DFT results

- VCl3·6H2O in #167: r2SCAN+rVV10 (remark: the magnetic order is undecided) largest local moment 1.55 Bohr magnetons, μ_0M 0.10 T, energy advantage of parallel spin alignment over the best alternative arrangement 0.0 meV per magnetic atom
- Pt17MoO36 in #164, (10-10)-oriented surface: r2SCAN+rVV10 surface energy γ 1.78 J m-2